crystal	space group	theory	remark	Pt₂Ag–Ti₂Ag mixing energy (Cmmm endmembers as reference) [meV/atom]
AgPtTi	#10	DFT-LDA	doubtful: it includes the strain energy of another functional's geometry	-383.6